We ran DFT-PBEsol on Ca2AuAs in Fm-3m, no. 225 ((110) plane strained biaxially by +3%, remaining dimensions unchanged) and found that its energy relative to the unstrained cell is 15.55 meV/atom and its mean in-plane stress, positive in tension is 3.455 GPa. We ran SevenNet-0 (machine-learned potential) on half-Heusler ScNiBi (-0.8% isotropic strain within the (001) plane) and found that its energy relative to the unstrained cell is 1.125 meV/atom and its mean in-plane stress, positive in tension is -1.121 GPa. When In6As5Sb in Pm, no. 6 (shear strain of +1.5% between the [010] and [100] directions) is calculated with DFT-PBE, the energy relative to the unstrained cell is 0.527 meV/atom and the shear stress is 0.371 GPa. When GaAl3PSbAs2 in Amm2 (+1.2% biaxial strain in the (001) plane) is calculated with GFN1-xTB (tight binding), the energy relative to the unstrained cell is 1.487 meV/atom and the mean in-plane stress, positive in tension is 0.840 GPa. When hexagonal YPdAl in P-62m (-1% biaxial strain in the (11-20) plane) is calculated with PET-OMAD-S (machine-learned potential), the energy relative to the unstrained cell is 1.584 meV/atom and the mean in-plane stress, positive in tension is -1.229 GPa. When a sheet of zirconium disulfide (uniaxial strain εxx = +4%, x ∥ shortest lattice vector) is calculated with DFT (LDA), the energy relative to the unstrained cell is 12.83 meV/atom and the uniaxial stress, positive in tension is 2.825 N/m. We ran DFT-PBEsol on ScGaO3 in R3c, no. 161 (under uniaxial strain of -3% in the [0001] direction) and found that its energy relative to the unstrained cell is 6.092 meV/atom and its uniaxial stress, positive in tension is -5.796 GPa. When In2GaAlN4 in Pm, no. 6 (uniaxial ε_[010] = +2%, ε⊥ = 0) is calculated with PET-OMat-S (machine-learned potential), the energy relative to the unstrained cell is 4.108 meV/atom and the uniaxial stress, positive in tension is 4.725 GPa.